Computed values

## Sr$_{2}$ThAs$_{2}$Se (space group P$\bar{3}$m1)
HSE results
calculated minimum vertical gap between the valence and conduction bands: 1.62 eV
calculated electronic band gap E$_{g}$ with SOC included: 1.07 eV

## TaNbS$_{6}$ (space group P$\bar{1}$), (001) slab, against: TiO2
HSE06, with the vacuum from r2SCAN+rVV10 results
ionization energy (HSE06): 5.25 eV
HSE06 electron affinity: 4.23 eV

## NaLiRh$_{5}$CuAu$_{4}$In$_{20}$ (space group Cm)
r²SCAN results
volume: 21.2 Å^3/atom

## Sr3NiCu2 (space group Pnma)
r²SCAN results
shear modulus: 17 GPa
modulus of elasticity: 43 GPa